initially bare HfO₂(1̄11) (monoclinic phase) + 3.1 HBr/nm² adsorbed, 1.31 nm² cell
functional: HSE06//r2SCAN+rVV10
remark: a rebuilt layer, which a real surface needn't reach
vacuum-level shift ΔE_vac from the unmodified surface, with the slab-interior potential as reference: 0.45 eV